DFT results

According to r2SCAN meta-GGA, (0001) cleavage of rhombohedral Sb [R-3m] (A7 type) (remark: this method missed its lab check; leaves out plastic flow and lattice trapping) has a minimum Griffith mode-I fracture toughness over crack-front directions of 0.112 MPa m^0.5 and a Griffith K_Ic for the toughest crack-front direction of 0.115 MPa m^0.5.